Simulation summary

gas-phase reaction Hf(NMe2)3(NSi2H6) → Hf(NMe2)3 + NSi2H6, NSi2H6: disilylamido by PBE0-D3(BJ) → Hf-N internuclear distance to the outgoing ligand in the undissociated reactant 2.088 Å, total WMBO to the leaving ligand 0.78, relaxed stretching force constant of the bond being broken 226 N/m, q_Bader(leaving ligand) in the reactant -0.69 e, De to unrelaxed fragments 508 kJ mol⁻¹
the gas-phase reaction Hf(NHtBu)(OMe)3 → Hf(OMe)3 + NHtBu by PBE0-D3(BJ) → Hf-N internuclear distance to the outgoing ligand in the undissociated reactant 2.037 Å, total WMBO to the leaving ligand 0.97, relaxed stretching force constant of the bond being broken 303 N/m, q_Bader(leaving ligand) in the reactant -0.61 e, De to unrelaxed fragments 426 kJ mol⁻¹
gas-phase reaction Hf(OMe)4(NCMe) → Hf(OMe)4 + MeCN, NCMe: acetonitrile by PBE0-D3(BJ) → Hf-N internuclear distance to the outgoing ligand in the undissociated reactant 2.470 Å, total WMBO to the leaving ligand 0.25, relaxed stretching force constant of the bond being broken 43 N/m, q_Bader(leaving ligand) in the reactant 0.04 e, De to unrelaxed fragments 61 kJ mol⁻¹
the gas-phase reaction Hf(NMe2)3(OMe) → Hf(NMe2)2(OMe) + NMe2 by PBE0-D3(BJ) → Hf-N internuclear distance to the outgoing ligand in the undissociated reactant 2.032 Å, total WMBO to the leaving ligand 0.96, relaxed stretching force constant of the bond being broken 304 N/m, q_Bader(leaving ligand) in the reactant -0.60 e, De to unrelaxed fragments 403 kJ mol⁻¹
gas-phase reaction Hf(NMe2)2(OiPr)2 → Hf(NMe2)(OiPr)2 + NMe2 by PBE0-D3(BJ) → Hf-N internuclear distance to the outgoing ligand in the undissociated reactant 2.037 Å, total WMBO to the leaving ligand 0.92, relaxed stretching force constant of the bond being broken 304 N/m, q_Bader(leaving ligand) in the reactant -0.61 e, De to unrelaxed fragments 399 kJ mol⁻¹
gas-phase reaction HfBr(NMe2)3 → HfBr(NMe2)2 + NMe2 by PBE0-D3(BJ) → Hf-N internuclear distance to the outgoing ligand in the undissociated reactant 2.007 Å, total WMBO to the leaving ligand 1.03, relaxed stretching force constant of the bond being broken 330 N/m, q_Bader(leaving ligand) in the reactant -0.56 e, De to unrelaxed fragments 421 kJ mol⁻¹
gas-phase reaction Hf(MeCp)(NEtMe)3 → Hf(MeCp)(NEtMe)2 + NEtMe by PBE0-D3(BJ) → Hf-N internuclear distance to the outgoing ligand in the undissociated reactant 2.055 Å, total WMBO to the leaving ligand 0.92, relaxed stretching force constant of the bond being broken 274 N/m, q_Bader(leaving ligand) in the reactant -0.62 e, De to unrelaxed fragments 398 kJ mol⁻¹
gas-phase reaction Hf(NMe2)2 → Hf(NMe2) + NMe2 by PBE0-D3(BJ) → Hf-N internuclear distance to the outgoing ligand in the undissociated reactant 1.986 Å, total WMBO to the leaving ligand 1.12, relaxed stretching force constant of the bond being broken 344 N/m, q_Bader(leaving ligand) in the reactant -0.61 e, De to unrelaxed fragments 397 kJ mol⁻¹